Computed values

compound, symmetry, method, ρ_calc [g/cc], decomposition energy (negative if stable) [meV/atom], cohesion energy [eV atom⁻¹]
Fe₂PtSe₉, "P2₁, No. 4", r2SCAN meta-GGA, 6.90, 72, 3.35
Li6Mg2Ta5Sb5O30, P1, r2SCAN meta-GGA, 6.59, 49, 5.55